1. cubic yttrium sesquioxide, Al dopant on an Y site complexed with a N dopant on an O site (AlY–NO), C1 geometry, q = +4: r2SCAN average N–O bond length over 2 bonds to the defect N 1.352 Å, average Al–O bond length over 3 bonds to the defect Al 1.747 Å, net spin magnetic moment 1 μB
2. ferroelectric orthorhombic hafnium(IV) oxide, La dopant on a Hf site complexed with a N dopant on an O site (LaHf–NO), defect charge +2, O site with CN = 3, C1 point symmetry: r2SCAN average N–O bond length over 2 bonds to the defect N 1.463 Å, net spin magnetic moment 0 μB
3. ordered Hf0.5Zr0.5O2 (Pc), Al dopant on a Hf site complexed with a N dopant on an O site (AlHf–NO), polar o-phase, alternating Hf/Zr (001) layers, q = +3, 3-coordinate O site, defect point group C1: HSE06 at r2SCAN's lattice average N–O bond length over 2 bonds to the defect N 1.328 Å, average Al–O bond length over 3 bonds to the defect Al 1.825 Å